Relaxed structures from a DFT study of these cases:
- C on O's site with added H near the interface of amorphous HfO2 on amorphous InGaZn4O7
- C on O's site near the interface of amorphous HfO2 on amorphous InGaZn4O7

They can include metastable forms and reference structures, such as a clean host or a free molecule. Learned potentials proposed many of the starting structures, and made any amorphous part.

A periodic cell (CGa11HHf40In11O156Zn44, charge +1), relaxed in r2SCAN:
264
Lattice="11 0 0 0 11 0 0 0 26.5684" pbc="T T T"
O 4.379 8.606 0.124
O 10.948 7.102 0.529
O 2.939 6.476 0.641
In 1.514 2.501 0.847
O 6.754 8.966 0.942
O 9.73 9.473 0.912
Zn 0.159 10.787 1.041
Zn 7.307 7.103 1.086
O 6.152 5.543 1.309
Zn 5.907 1.791 1.438
Zn 2.852 8.365 1.442
O 1.301 4.468 1.459
O 1.852 9.958 1.515
O 5.17 10.977 1.538
In 7.995 10.505 1.579
O 10.886 1.574 1.981
Zn 4.414 6.037 1.956
Zn 3.324 0.049 2.175
Zn 10.184 7.886 2.167
O 7.817 1.438 2.288
O 2.649 1.856 2.48
Zn 5.515 9.164 2.534
O 5.435 3.204 2.638
O 8.897 4.139 2.601
Ga 9.324 2.379 2.699
Zn 6.926 4.369 2.676
O 8.425 7.213 2.747
O 4.219 7.811 2.873
Zn 1.471 5.185 3.205
O 3.463 5.423 3.584
O 0.109 6.539 3.596
O 7.076 9.961 3.601
Zn 1.006 1.861 3.732
In 3.732 3.229 3.738
O 10.188 9.157 4.021
O 4.027 10.541 4.02
In 9.065 5.66 4.093
Zn 8.145 8.536 4.292
Zn 5.803 0.264 4.374
O 9.992 1.928 4.425
O 1.718 3.563 4.408
O 7.097 4.876 4.605
Ga 3.625 7.033 4.607
O 2.179 8.347 4.611
Zn 10.203 10.966 4.615
Ga 0.393 7.931 4.785
O 1.289 0.3 5.047
O 4.991 2.046 5.055
Ga 2.731 10.043 5.163
Zn 6.319 3.379 5.448
O 8.3 7.185 5.644
O 5.092 7.4 5.669
O 10.064 4.923 5.815
Zn 1.073 4.635 5.946
Zn 9.577 3.027 6.065
Zn 6.532 6.136 6.075
O 2.453 6.045 6.214
O 9.249 0.15 6.329
O 6.079 10.868 6.37
O 0.176 7.689 6.595
Zn 5.419 8.992 6.705
Ga 0.943 1.19 6.753
Zn 4.571 1.266 6.752
O 7.718 2.555 6.777
O 0.459 2.974 6.936
O 5.323 4.488 6.862
O 3.344 9.46 6.878
Ga 7.62 0.679 7.024
C 10.358 0.133 7.335
In 9.459 6.468 7.3
O 2.72 1.049 7.383
Zn 3.676 5.206 7.474
Zn 2.128 7.623 7.486
Zn 10.665 9.261 7.602
O 7.585 5.534 7.925
H 9.984 0.576 8.256
O 6.391 8.368 8.325
In 6.553 3.658 8.401
O 5.213 1.971 8.467
Ga 2.718 10.442 8.462
O 10.626 5.427 8.723
O 7.699 0.302 8.801
Zn 0.562 3.725 8.77
O 3.507 6.904 8.833
O 9.46 8.21 8.849
O 1.424 9.122 8.768
O 2.573 4.118 8.891
Zn 3.353 2.364 9.197
Zn 4.668 8.36 9.416
In 6.721 6.475 9.559
O 4.26 10.246 9.577
Zn 5.816 0.586 9.691
In 7.754 9.332 9.779
O 2.179 0.753 9.852
O 10.644 2.533 10.002
O 5.339 4.897 10.012
Zn 8.438 1.423 10.4
O 7.375 3.12 10.383
In 3.268 5.506 10.422
Ga 10.242 5.986 10.392
In 10.967 8.957 10.398
O 10.193 10.893 10.518
Ga 0.568 1.065 10.576
O 8.388 6.155 10.844
O 6.057 8.003 10.835
O 4.147 2.103 11.033
O 0.591 7.091 11.02
O 7.015 0.002 11.147
Zn 5.597 3.386 11.369
O 8.945 8.856 11.508
In 3.453 10.975 11.531
Zn 8.327 4.342 11.615
O 10.34 4.708 11.747
O 1.644 9.791 11.859
O 2.262 4.592 12.047
Zn 10.573 2.883 12.064
O 3.734 6.868 12.092
Zn 2.112 7.953 12.145
Zn 2.746 2.67 12.338
Zn 9.26 10.624 12.297
O 1.029 1.597 12.395
O 9.058 1.635 12.39
Zn 8.299 7.371 12.535
Ga 5.194 7.932 12.551
O 4.773 9.729 12.599
Zn 0.562 5.534 13.026
Zn 6.418 10.794 12.974
O 5.102 4.011 13.174
O 3.715 0.927 13.446
O 6.559 7.021 13.414
O 8.119 4.122 13.539
Zn 3.451 5.131 13.58
Zn 1.055 10.839 13.633
O 1.397 7.153 13.744
O 6.51 1.62 13.843
O 9.553 6.677 13.874
O 10.2 9.979 13.875
Ga 8.224 2.304 13.95
Zn 6.424 5.096 14.002
O 2.847 3.157 14.308
Zn 10.741 8.135 14.34
O 7.19 9.587 14.305
O 10.873 4.187 14.495
Zn 4.091 10.257 14.602
Hf 4.765 2.24 14.682
O 4.541 8.206 14.718
O 2.194 9.703 14.826
O 9.319 1.535 15.226
Hf 1.143 2.773 15.152
Hf 9.251 5.247 15.292
O 1.024 0.86 15.415
O 3.057 5.733 15.408
Hf 2.603 7.716 15.395
Hf 8.775 10.316 15.413
Hf 6.533 7.869 15.527
O 7.255 5.907 15.614
O 4.734 0.688 16.021
O 5.049 3.778 16.026
O 0.666 7.937 16.131
O 8.496 8.353 16.137
O 8.159 3.735 16.183
O 7.531 0.448 16.56
O 10.299 10.009 16.655
Hf 1.338 10.274 16.809
O 1.832 3.39 16.855
O 9.812 6.002 17.043
O 5.307 6.542 16.997
O 5.891 9.095 17.031
O 2.936 8.809 17.131
Hf 8.712 2.068 17.236
Hf 3.409 4.736 17.166
Hf 6.597 4.717 17.365
Hf 10.166 7.984 17.494
Hf 5.822 0.082 17.67
O 1.878 0.757 17.993
O 10.246 3.513 18.021
Hf 4.468 7.946 18.183
O 10.119 1.037 18.336
O 7.219 2.879 18.318
O 2.955 6.3 18.357
O 4.889 4.303 18.512
Hf 0.857 2.322 18.584
O 0.497 9.287 18.607
O 7.687 5.826 18.691
O 8.807 8.665 18.934
O 7.447 0.301 19.025
O 4.692 9.908 18.969
O 5.073 1.518 19.208
O 2.287 3.839 19.238
Hf 9.563 5.124 19.161
O 0.167 6.705 19.2
Hf 9.291 10.622 19.599
O 5.616 7.432 19.828
Hf 4.167 3.268 20.099
Hf 1.768 5.681 20.123
Hf 7.175 2.016 20.32
Hf 7.649 7.707 20.294
O 8.634 3.631 20.356
Hf 1.098 8.878 20.421
O 0.58 2.016 20.546
Hf 4.353 0.01 20.571
O 2.381 10.401 20.591
O 2.678 7.577 20.69
O 10.904 4.671 20.756
O 8.93 1.129 20.879
O 8.925 6.39 20.938
O 10.831 10.377 21.038
O 5.878 3.44 21.119
O 3.324 1.72 21.18
O 3.532 4.999 21.222
O 8.305 9.528 21.283
O 6.139 0.552 21.457
Hf 9.946 2.758 21.606
Hf 4.672 7.369 21.676
Hf 1.573 0.798 21.889
O 4.699 9.45 21.872
O 10.939 7.965 22.023
O 6.688 7.985 22.162
O 1.368 5.896 22.327
Hf 10.164 5.913 22.489
O 5.729 5.887 22.644
O 7.851 2.567 22.678
Hf 6.581 10.037 22.71
O 1.668 3.151 22.917
Hf 9.895 9.875 22.866
O 10.813 1.14 22.989
Hf 6.505 4.074 22.994
O 1.53 9.723 22.982
Hf 2.877 4.6 23.147
O 10.265 3.954 23.229
O 3.565 7.323 23.368
Hf 1.531 7.691 23.43
O 8.245 5.487 23.461
O 4.585 3.473 23.634
O 8.271 10.889 23.555
O 2.44 0.937 23.771
O 8.841 8.256 23.762
Hf 7.088 7.089 24.097
O 5.705 0.611 24.251
Hf 0.469 2.477 24.529
O 10.946 6.731 24.457
O 6.058 8.91 24.506
Hf 7.732 1.496 24.662
O 2.437 5.671 24.831
O 10.741 9.705 24.772
Hf 4.06 1.868 24.872
Zn 9.088 4.157 24.922
O 7.141 3.564 24.985
Hf 1.827 10.424 24.992
O 9.505 2.1 25.15
O 5.586 6.117 25.252
O 2.12 8.411 25.259
O 2.358 2.932 25.543
Hf 3.89 7.155 25.461
Hf 9.847 8.095 25.637
O 10.936 4.125 25.743
O 3.641 0.025 25.807
O 8.172 7.02 25.906
O 0.818 0.884 26.034
Hf 5.54 10.178 26.082
O 7.278 0.37 26.315
Zn 5.874 4.398 26.273
O 5.064 2.611 26.419
Hf 1.086 5.63 26.398

A periodic cell (CGa11HHf40In11O156Zn44, charge +1), relaxed in r2SCAN:
264
Lattice="11 0 0 0 11 0 0 0 26.5684" pbc="T T T"
O 4.359 8.611 0.122
O 2.935 6.457 0.633
O 10.947 7.126 0.572
In 1.52 2.513 0.792
O 6.737 8.936 0.922
O 9.695 9.506 0.901
Zn 0.144 10.786 1.02
Zn 7.325 7.09 1.109
Zn 5.894 1.813 1.446
O 1.289 4.463 1.409
O 6.2 5.501 1.376
Zn 2.825 8.338 1.429
O 1.831 9.938 1.482
O 5.201 10.985 1.513
In 7.941 10.499 1.576
Zn 4.428 6.013 1.924
O 10.906 1.565 2.012
Zn 3.332 0.027 2.062
O 7.821 1.466 2.224
Zn 10.163 7.982 2.177
O 2.659 1.836 2.406
Zn 5.495 9.125 2.512
O 8.974 4.131 2.649
Ga 9.338 2.345 2.677
Zn 7.014 4.32 2.712
O 5.512 3.18 2.761
O 8.428 7.256 2.778
O 4.205 7.76 2.861
Zn 1.481 5.171 3.135
O 3.465 5.362 3.547
O 7.028 9.949 3.566
Zn 1.005 1.799 3.693
In 3.69 3.183 3.676
O 0.15 6.496 3.668
O 4.007 10.475 3.918
O 10.254 9.161 3.952
In 9.143 5.743 4.064
O 1.663 3.519 4.35
Zn 5.746 0.19 4.388
O 9.847 1.881 4.486
Zn 8.178 8.682 4.456
Ga 3.623 6.968 4.586
O 2.197 8.306 4.609
Zn 10.082 10.951 4.718
O 7.363 4.595 4.787
Ga 0.405 7.952 4.791
O 1.314 0.283 4.983
O 4.849 1.965 5.033
Ga 2.764 9.995 5.106
Zn 6.079 3.338 5.425
Zn 8.858 3.255 5.555
O 8.328 7.127 5.631
O 5.097 7.296 5.662
Zn 1.069 4.683 5.803
O 10.086 4.792 5.851
O 8.737 10.362 6.008
O 2.419 6.046 6.144
Zn 6.588 6.08 6.119
O 5.923 10.764 6.387
O 0.103 7.827 6.605
Ga 1.207 0.963 6.732
O 7.557 2.352 6.715
H 10.762 2.916 6.697
Zn 4.718 1.281 6.816
Zn 5.302 8.878 6.785
Ga 7.579 0.452 6.943
O 5.32 4.512 6.862
O 3.271 9.461 6.879
O 0.68 2.793 6.974
In 9.498 6.468 7.31
Zn 9.918 9.498 7.32
O 2.922 1.137 7.421
Zn 2.016 7.738 7.386
Zn 3.698 5.356 7.46
O 7.635 5.499 7.928
C 0.325 10.698 7.939
In 6.585 3.65 8.402
O 6.241 8.281 8.391
O 5.234 2.03 8.543
Ga 2.866 10.571 8.502
O 1.25 9.598 8.622
O 10.694 5.492 8.712
O 3.345 6.993 8.726
O 7.687 0.24 8.754
Zn 0.718 3.872 8.801
O 9.276 8.296 8.77
O 2.64 4.194 8.898
Zn 3.359 2.423 9.272
Ga 0.291 0.909 9.474
In 6.808 6.495 9.585
Zn 4.582 8.286 9.662
O 4.263 10.239 9.671
Zn 5.766 0.645 9.755
O 10.7 2.593 9.808
O 2.146 0.888 9.912
In 7.624 9.369 9.855
O 5.358 4.981 10.002
In 10.786 9.048 10.282
Zn 8.352 1.376 10.44
O 7.402 3.149 10.386
In 3.291 5.607 10.408
Ga 10.331 5.965 10.434
O 10.095 0.017 10.555
O 0.592 7.239 10.841
O 8.487 6.116 10.858
O 6.233 8.044 10.92
O 4.162 2.179 11.086
O 6.96 0.063 11.154
Zn 5.623 3.46 11.374
O 8.953 8.918 11.522
In 3.333 0.048 11.582
Zn 8.498 4.27 11.621
O 3.747 7.37 11.551
O 10.53 4.601 11.687
Zn 10.774 2.633 11.777
O 1.546 9.902 11.897
O 2.44 4.739 12.138
Zn 2.007 8.053 12.066
O 9.083 1.688 12.358
Zn 2.781 2.732 12.404
Zn 9.38 10.684 12.351
Zn 8.29 7.401 12.509
Ga 5.184 8.04 12.591
O 4.78 9.847 12.612
O 1.055 1.883 12.967
Zn 6.435 10.857 13.01
Zn 0.629 5.44 13.087
O 5.164 4.046 13.198
O 6.552 7.047 13.401
O 3.718 0.993 13.485
O 8.206 4.154 13.537
O 1.441 7.148 13.662
Zn 1.046 10.896 13.681
Zn 3.511 5.013 13.8
O 9.561 6.682 13.836
O 6.567 1.665 13.869
Ga 8.293 2.334 13.94
O 10.221 9.988 13.931
Zn 6.511 5.129 13.956
Zn 10.754 8.122 14.299
O 7.204 9.609 14.314
O 2.935 3.203 14.422
O 10.944 4.288 14.613
O 4.525 8.162 14.6
Zn 4.086 10.293 14.591
Hf 4.811 2.249 14.723
O 2.204 9.742 14.842
Hf 1.109 2.685 15.007
O 9.367 1.558 15.226
Hf 9.275 5.274 15.297
Hf 2.587 7.731 15.349
O 3.052 5.768 15.507
Hf 6.547 7.865 15.52
Hf 8.787 10.303 15.451
O 0.989 0.84 15.599
O 7.264 5.912 15.601
O 4.76 0.687 16.03
O 5.053 3.791 16.071
O 0.653 7.899 16.085
O 8.493 8.334 16.138
O 8.172 3.758 16.185
O 7.562 0.462 16.58
O 10.294 9.964 16.713
O 1.817 3.303 16.822
Hf 1.353 10.253 16.863
O 5.379 6.582 16.999
O 5.868 9.114 16.989
O 9.793 5.993 17.079
O 2.95 8.758 17.102
Hf 8.743 2.099 17.23
Hf 3.346 4.652 17.204
Hf 6.591 4.73 17.361
Hf 10.19 7.958 17.508
Hf 5.839 0.073 17.674
O 1.939 0.677 18.095
O 10.237 3.499 18.055
Hf 4.475 7.924 18.173
O 10.134 1.013 18.321
O 7.237 2.877 18.323
O 2.974 6.266 18.401
Hf 0.89 2.281 18.519
O 4.888 4.303 18.524
O 0.555 9.215 18.62
O 7.68 5.837 18.727
O 8.827 8.64 18.942
O 7.44 0.267 19.047
O 4.697 9.891 18.966
O 5.091 1.507 19.216
O 2.301 3.822 19.205
Hf 9.565 5.108 19.169
O 0.172 6.662 19.207
Hf 9.29 10.612 19.59
O 5.602 7.409 19.836
Hf 4.178 3.252 20.101
Hf 1.777 5.661 20.124
Hf 7.181 2.005 20.322
Hf 7.649 7.657 20.268
O 8.626 3.627 20.384
O 0.596 2.002 20.513
Hf 1.11 8.865 20.457
O 2.402 10.372 20.65
Hf 4.367 10.994 20.572
O 2.665 7.541 20.748
O 10.905 4.651 20.771
O 8.941 1.126 20.868
O 8.933 6.369 20.954
O 10.826 10.357 21.031
O 5.885 3.434 21.122
O 3.338 1.707 21.177
O 3.51 4.94 21.257
O 8.304 9.508 21.284
O 6.149 0.536 21.469
Hf 9.979 2.747 21.575
Hf 4.68 7.348 21.692
Hf 1.582 0.813 21.886
O 4.737 9.421 21.855
O 10.939 7.927 22.04
O 6.713 7.928 22.153
O 1.361 5.852 22.358
Hf 10.162 5.889 22.491
O 7.832 2.538 22.695
O 5.704 5.87 22.705
Hf 6.627 9.985 22.666
O 1.624 3.068 22.865
Hf 9.924 9.858 22.875
O 10.809 1.111 22.993
Hf 6.492 4.049 23.001
O 1.466 9.697 23.002
O 10.252 3.923 23.232
Hf 2.833 4.517 23.161
O 3.584 7.388 23.392
Hf 1.543 7.656 23.437
O 8.241 5.465 23.477
O 8.28 10.867 23.547
O 4.57 3.442 23.633
O 2.493 0.878 23.758
O 8.846 8.243 23.781
Hf 7.094 7.072 24.116
O 5.689 0.626 24.288
Hf 0.417 2.477 24.516
O 10.951 6.723 24.497
O 6.071 8.901 24.488
Hf 7.728 1.471 24.638
O 2.436 5.685 24.805
O 10.72 9.727 24.811
Hf 4.06 1.847 24.885
Zn 9.058 4.153 24.929
O 7.11 3.538 25
Hf 1.814 10.41 24.994
O 9.486 2.099 25.178
O 5.598 6.124 25.316
O 2.095 8.399 25.276
O 2.328 2.956 25.458
Hf 3.894 7.155 25.459
O 10.912 4.141 25.737
Hf 9.841 8.102 25.655
O 3.622 0.03 25.85
O 8.184 6.997 25.925
O 0.817 0.901 26.036
Hf 5.54 10.171 26.061
O 7.28 0.34 26.294
Zn 5.872 4.394 26.291
Hf 1.061 5.662 26.36
O 4.987 2.65 26.479

A periodic cell (CGa11HHf40In11O156Zn44, charge +1), relaxed in r2SCAN:
264
Lattice="11 0 0 0 11 0 0 0 26.5684" pbc="T T T"
O 4.386 8.588 0.137
O 10.962 7.06 0.51
O 2.952 6.449 0.646
In 1.506 2.469 0.823
O 6.777 8.936 0.921
O 9.755 9.434 0.924
Zn 7.312 7.073 1.065
Zn 0.188 10.74 1.055
O 6.178 5.508 1.316
Zn 5.924 1.753 1.391
O 1.299 4.432 1.439
Zn 2.854 8.333 1.437
O 5.178 10.944 1.525
O 1.855 9.918 1.607
In 8.015 10.474 1.562
Zn 4.438 6.021 1.95
O 10.887 1.536 2.031
Zn 10.195 7.826 2.128
Zn 3.35 0.017 2.178
O 7.817 1.39 2.32
O 2.677 1.831 2.447
Zn 5.53 9.137 2.507
O 5.461 3.166 2.602
O 8.925 4.077 2.67
Zn 6.948 4.331 2.681
O 8.445 7.189 2.744
Ga 9.319 2.31 2.763
O 4.238 7.789 2.879
Zn 1.507 5.179 3.152
O 3.483 5.402 3.584
O 0.139 6.544 3.578
O 7.093 9.927 3.576
Zn 1.042 1.823 3.667
In 3.768 3.203 3.708
O 4.079 10.555 4.037
In 9.073 5.657 4.096
O 10.166 9.178 4.106
Zn 5.874 0.265 4.347
Zn 8.149 8.513 4.28
O 1.734 3.528 4.365
O 9.95 1.834 4.522
O 7.114 4.872 4.611
Ga 3.645 7.028 4.612
O 2.198 8.37 4.598
Ga 0.417 7.945 4.757
Zn 10.266 10.942 4.756
O 5.063 2.039 5.036
O 1.338 0.305 5.055
Ga 2.788 10.038 5.165
Zn 6.387 3.359 5.468
O 8.296 7.186 5.663
O 5.118 7.421 5.666
Zn 1.167 4.773 5.847
O 10.104 4.965 5.808
Zn 9.684 3.091 6.049
Zn 6.533 6.133 6.077
O 2.527 6.136 6.18
O 6.217 10.841 6.347
Ga 1.167 1.465 6.58
O 0.165 7.743 6.57
O 7.808 2.482 6.747
Zn 5.454 8.992 6.725
Zn 4.707 1.279 6.751
O 9.595 10.891 6.775
O 0.726 3.22 6.913
O 5.351 4.504 6.856
O 3.339 9.483 6.903
Ga 7.726 0.632 7.089
O 2.839 1.121 7.332
In 9.452 6.479 7.317
C 10.49 0.887 7.453
Zn 3.722 5.291 7.5
Zn 2.09 7.715 7.471
Zn 10.437 9.271 7.543
H 9.879 1.78 7.627
O 7.602 5.537 7.965
In 6.546 3.682 8.43
O 6.355 8.386 8.368
Ga 2.66 10.521 8.432
O 5.223 2.001 8.477
O 1.175 9.345 8.59
O 10.656 5.542 8.744
Zn 0.695 3.916 8.752
O 3.416 6.994 8.846
O 9.367 8.303 8.832
O 7.663 0.314 8.856
O 2.666 4.199 8.899
Zn 3.276 2.368 9.183
Ga 0.125 0.926 9.364
Zn 4.648 8.386 9.46
In 6.766 6.496 9.619
O 4.129 10.261 9.604
Zn 5.667 0.607 9.736
O 1.965 0.8 9.756
O 10.741 2.641 9.851
In 7.696 9.373 9.859
O 5.335 4.947 9.996
O 7.333 3.159 10.417
In 10.931 8.99 10.423
O 10.077 10.902 10.443
Zn 8.2 1.389 10.525
In 3.274 5.562 10.455
Ga 10.284 5.943 10.47
O 8.433 6.142 10.897
O 6.047 8.022 10.871
O 4.074 2.083 10.994
O 0.601 7.129 10.989
O 6.85 0.002 11.156
Zn 5.54 3.405 11.356
In 3.273 10.998 11.531
O 8.928 8.89 11.55
Zn 8.42 4.288 11.655
O 10.414 4.586 11.738
Zn 10.783 2.646 11.779
O 1.554 9.773 11.869
O 2.286 4.594 12.068
O 3.714 6.901 12.092
Zn 2.072 7.95 12.186
O 9.067 1.639 12.323
Zn 9.378 10.669 12.299
Zn 2.744 2.672 12.395
Zn 8.287 7.393 12.577
Ga 5.155 7.966 12.604
O 4.665 9.749 12.583
O 1.016 1.812 12.975
Zn 6.326 10.797 13.004
Zn 0.552 5.441 13.095
O 5.117 4.022 13.154
O 3.699 0.962 13.433
O 6.536 7.023 13.423
O 8.158 4.12 13.569
Zn 3.461 5.121 13.618
Zn 1.011 10.888 13.72
O 6.526 1.635 13.812
O 1.374 7.114 13.766
Ga 8.256 2.295 13.909
O 9.549 6.663 13.883
O 10.203 9.974 13.891
Zn 6.455 5.085 13.988
O 7.154 9.584 14.287
O 2.931 3.214 14.392
Zn 10.734 8.122 14.351
O 10.913 4.261 14.635
Zn 4.048 10.272 14.602
Hf 4.784 2.246 14.689
O 4.511 8.209 14.704
O 2.16 9.719 14.85
Hf 1.121 2.693 14.995
O 9.32 1.521 15.195
Hf 9.261 5.254 15.342
O 3.091 5.759 15.433
Hf 2.572 7.716 15.414
Hf 8.733 10.314 15.392
Hf 6.501 7.839 15.537
O 0.979 0.856 15.615
O 7.25 5.888 15.616
O 4.735 0.68 16.008
O 5.09 3.775 16.029
O 8.463 8.332 16.115
O 8.18 3.741 16.217
O 0.643 7.924 16.156
O 7.515 0.463 16.535
O 10.245 9.981 16.633
O 1.827 3.314 16.81
Hf 1.306 10.27 16.877
O 5.359 6.565 17.008
O 5.865 9.1 17.009
Hf 3.373 4.645 17.127
O 9.8 6.008 17.12
Hf 8.721 2.059 17.233
O 2.902 8.781 17.168
Hf 6.592 4.707 17.377
Hf 10.105 8.007 17.479
Hf 5.827 0.068 17.662
O 1.942 0.687 18.092
O 10.234 3.499 18.062
Hf 4.46 7.919 18.188
O 10.149 1.013 18.292
O 7.231 2.862 18.332
O 2.959 6.235 18.323
Hf 0.897 2.294 18.511
O 4.874 4.263 18.493
O 0.351 9.358 18.641
O 7.671 5.809 18.738
O 8.748 8.649 18.917
O 7.483 0.281 18.995
O 4.715 9.872 18.966
O 5.081 1.479 19.202
O 2.301 3.794 19.216
Hf 9.555 5.098 19.182
O 0.248 6.799 19.292
Hf 9.342 10.591 19.563
O 5.614 7.401 19.827
Hf 4.175 3.216 20.079
Hf 1.815 5.654 20.09
Hf 7.192 1.972 20.314
Hf 7.645 7.664 20.284
O 8.632 3.62 20.383
Hf 1.063 8.769 20.387
O 0.611 1.981 20.509
O 2.722 7.546 20.645
O 2.383 10.303 20.576
Hf 4.345 10.957 20.56
O 10.927 4.651 20.738
O 8.966 1.102 20.845
O 8.958 6.379 20.937
O 10.856 10.327 21.044
O 5.883 3.398 21.105
O 3.322 1.66 21.174
O 3.559 4.975 21.197
O 8.328 9.496 21.284
O 6.15 0.5 21.433
Hf 9.995 2.722 21.563
Hf 4.676 7.341 21.668
Hf 1.569 0.719 21.835
O 4.702 9.415 21.88
O 10.947 7.946 22.046
O 6.696 7.949 22.155
O 1.393 5.892 22.313
Hf 10.196 5.871 22.467
O 7.84 2.502 22.673
O 5.729 5.854 22.656
Hf 6.585 10.003 22.699
Hf 9.88 9.841 22.842
O 1.695 3.182 22.916
O 10.822 1.115 22.951
Hf 6.523 4.034 22.971
O 1.584 9.691 22.994
Hf 2.92 4.606 23.128
O 10.282 3.91 23.204
O 8.26 5.449 23.442
O 3.572 7.295 23.367
Hf 1.542 7.672 23.438
O 4.605 3.438 23.621
O 8.27 10.846 23.562
O 2.38 0.948 23.769
O 8.842 8.217 23.76
Hf 7.097 7.045 24.084
O 5.71 0.568 24.243
Hf 0.505 2.441 24.483
O 10.961 6.686 24.456
O 6.054 8.864 24.505
Hf 7.747 1.474 24.642
Hf 4.056 1.841 24.846
O 2.467 5.647 24.832
O 10.748 9.667 24.754
Zn 9.11 4.115 24.895
O 7.157 3.538 24.975
Hf 1.823 10.398 24.975
O 9.528 2.06 25.118
O 5.596 6.093 25.268
O 2.125 8.385 25.275
O 2.372 2.9 25.543
Hf 3.906 7.139 25.461
Hf 9.858 8.053 25.613
O 10.957 4.081 25.723
O 3.642 10.989 25.778
O 8.189 6.974 25.899
O 0.822 0.843 26.058
Hf 5.548 10.153 26.058
O 7.272 0.369 26.325
Zn 5.883 4.367 26.26
O 5.066 2.582 26.391
Hf 1.099 5.591 26.366
